Simulation summary

r²SCAN gives an ordered alloy with Si on 1 of 8 Al sites in AlN [P63mc] (wurtzite structure, neutral Al7SiN8 cell of symmetry P3m1, in shear on (10-10) along [-12-10], other stresses relaxed) a length of the most stretched Al–N bond at 0% shear strain of 1.947 Å, a length of the most stretched Al–N bond at 1.4% shear strain of 1.951 Å, a length of the most stretched Al–N bond at 3.5% shear strain of 1.959 Å, a length of the most stretched Al–N bond at 7% shear strain of 1.979 Å, a length of the most stretched Al–N bond at 10.5% shear strain of 2.004 Å and a length of the most stretched Al–N bond at 14% shear strain of 2.031 Å.